Crystal	Space group	Functional	Result
Ni2Au2Zn3	C2/m, No. 12	DFT (r2SCAN)	electrons per atom (filled shells, Ni 3d) 9.0; band centre from the Fermi level (filled shells, Ni 3d) -1.36 eV; electrons per atom (filled shells, Au 5d) 9.8; band centre from the Fermi level (filled shells, Au 5d) -5.22 eV; electrons per atom (filled shells, Zn 3d) 10; band centre from the Fermi level (filled shells, Zn 3d) -7.65 eV
Sr2MgPt4Al3	P-4m2, No. 115	DFT (r2SCAN)	electrons per atom (filled shells, Pt 5d) 9.2; band centre from the Fermi level (filled shells, Pt 5d) -3.61 eV; electrons per atom (filled shells, Al 3p) 2.3; band centre from the Fermi level (filled shells, Al 3p) -3.28 eV